Simulation summary

Formula & Symmetry & Case & Theory & Remark & Surface energy γ [J/m²] \\
\hline
Ca21Bi8Br18 & Fm-3m & (311) surface & DFT (r2SCAN) & may be polar & 0.47 \\
Mg7Al22O40 & Cm & (001) facet & DFT (r2SCAN) & - & 2.19 \\
ordered As2Se1.5S1.5 & P31m & (2-1-11) facet & r2SCAN+rVV10 & - & 0.32 \\
CuNi9O10 & P-1 & (10-3) facet & r2SCAN+U & - & 1.06 \\